According to r2SCAN+rVV10, the reaction GeH4(g) → GeH3* + H* (dissociative adsorption; GeH3 goes to the In atom and H to the As atom) at two bonded surface atoms (bare In and bare As) on clean (110) face of InAs (1.57 nm² cell) has a Ge-In distance at the transition state (a bond that the reaction forms) of 2.83 Å, a H-As distance at the transition state (a bond that the reaction forms) of 1.88 Å, a Ge-H distance at the transition state (a bond that the reaction breaks) of 1.96 Å and a lower bound on the transition state's imaginary frequency of 849 cm-1.